a free-standing (001) film of 6 cation layers cut from monoclinic (P21/c) ZrO2, at +1.5% biaxial strain, bare by r2SCAN+rVV10 (remark: not checked against measurements) -> average bond length d_avg in cation layer 1 from the surface (mean of both sides of the slab) 2.072 angstrom, average bond length d_avg in cation layer 2 from the surface (mean of both sides of the slab) 2.138 angstrom, average bond length d_avg in cation layer 3 from the surface (mean of both sides of the slab) 2.149 angstrom